Calculated properties

With GLLB-SC, we obtain for Rb4Si2GeCS2 (space group Cm) (remark: doubtful) a hole mass (harmonic mean over directions) of 2.074 m_e.

Calculations on Y3Sc2Ga3N8 (space group Cm) with DFT-r2SCAN (remark: doubtful) yield a hole mass (harmonic mean over directions) of 2.447 m_e.

Calculations on BaBPF10 (space group P-62m) (+0.5% biaxial strain in the (0001) plane) with DFT-PBE (remark: doubtful) yield a hole mass (harmonic mean over directions) of 7.613 m_e.

With DFT (LDA), we obtain for InGaAlP3 (space group P3m1) (+3.6% shear deformation between [1-100] and [0001]) a hole mass (harmonic mean over directions) of 0.250 m_e, an energy relative to the unstrained cell of 3.420 meV/atom and a shear stress of 1.428 GPa.

With DFT-PBE, we obtain for BaZnAsF (space group P4/nmm) (at the lattice parameters of BaZnPF) a hole mass (harmonic mean over directions) of 0.388 m_e.

Calculations on calcite (calcium carbonate) with DFT-PBE yield a hole mass (harmonic mean over directions) of 2.622 m_e.

With WC, we obtain for an atomically thin sheet of WTe2 (tungsten(IV) telluride) (ε = +3% along the shortest lattice translation, zero transverse strain) a hole mass (harmonic mean over directions) of 0.397 m_e.

With PBEsol+D3(BJ), we obtain for MgCd2Te3 (space group Imm2) a hole mass (harmonic mean over directions) of 0.232 m_e.